- tetragonal BCaNiRh2 [P4/mmm]: DFT (r2SCAN) mean atoms-in-molecules (AIM) charge on Ca 1.32 e, mean atoms-in-molecules (AIM) charge on Ni -0.06 e, mean atoms-in-molecules (AIM) charge on Rh -0.52 e, mean atoms-in-molecules (AIM) charge on B -0.23 e
- hexagonal Co3Mo4 [P6/mmm]: DFT (r2SCAN) mean atoms-in-molecules (AIM) charge on Mo 0.27 e, mean atoms-in-molecules (AIM) charge on Co -0.36 e
- cubic InMg3Se4 [P-43m]: r2SCAN+rVV10 mean atoms-in-molecules (AIM) charge on Mg 1.65 e, mean atoms-in-molecules (AIM) charge on In 0.83 e, mean atoms-in-molecules (AIM) charge on Se -1.44 e
- hexagonal strontia [P63/mmc]: DFT (r2SCAN) mean atoms-in-molecules (AIM) charge on Sr 1.53 e, mean atoms-in-molecules (AIM) charge on O -1.53 e
- CPO-27-Ni (C8H2Ni2O6): r2SCAN+rVV10 mean atoms-in-molecules (AIM) charge on Ni 1.35 e, mean atoms-in-molecules (AIM) charge on H 0.10 e, mean atoms-in-molecules (AIM) charge on C 0.56 e, mean atoms-in-molecules (AIM) charge on O -1.23 e
- tetragonal F6LiNiPd [P42nm]: r2SCAN+U mean atoms-in-molecules (AIM) charge on Li 0.92 e, mean atoms-in-molecules (AIM) charge on Ni 1.53 e, mean atoms-in-molecules (AIM) charge on Pd 1.62 e, mean atoms-in-molecules (AIM) charge on F -0.68 e
- rhombohedral BaFe7MnO24Sr7 [R3m]: r2SCAN+U mean atoms-in-molecules (AIM) charge on Ba 1.57 e, mean atoms-in-molecules (AIM) charge on Sr 1.63 e, mean atoms-in-molecules (AIM) charge on Mn 1.97 e, mean atoms-in-molecules (AIM) charge on Fe 1.96 e, mean atoms-in-molecules (AIM) charge on O -1.20 e
- tetragonal CaP4Si2Sr [I-4]: DFT (r2SCAN) mean atoms-in-molecules (AIM) charge on Sr 1.47 e, mean atoms-in-molecules (AIM) charge on Ca 1.49 e, mean atoms-in-molecules (AIM) charge on Si 2.09 e, mean atoms-in-molecules (AIM) charge on P -1.78 e
- CuSb2Xe4F20 [I-4]: r2SCAN+U+rVV10 mean atoms-in-molecules (AIM) charge on Cu 1.48 e, mean atoms-in-molecules (AIM) charge on Sb 3.40 e, mean atoms-in-molecules (AIM) charge on Xe 1.29 e, mean atoms-in-molecules (AIM) charge on F -0.67 e
- tetragonal Ba2Pd4Sn3Y [P-4m2]: DFT (r2SCAN) mean atoms-in-molecules (AIM) charge on Ba 1.24 e, mean atoms-in-molecules (AIM) charge on Y 1.58 e, mean atoms-in-molecules (AIM) charge on Pd -0.97 e, mean atoms-in-molecules (AIM) charge on Sn -0.06 e
- Y3Sb2Se [Immm]: r2SCAN+rVV10 mean atoms-in-molecules (AIM) charge on Y 1.73 e, mean atoms-in-molecules (AIM) charge on Sb -1.83 e, mean atoms-in-molecules (AIM) charge on Se -1.54 e
- orthorhombic Mn2Rh3Sn [Cmmm]: DFT (r2SCAN) mean atoms-in-molecules (AIM) charge on Mn 0.84 e, mean atoms-in-molecules (AIM) charge on Rh -0.80 e, mean atoms-in-molecules (AIM) charge on Sn 0.71 e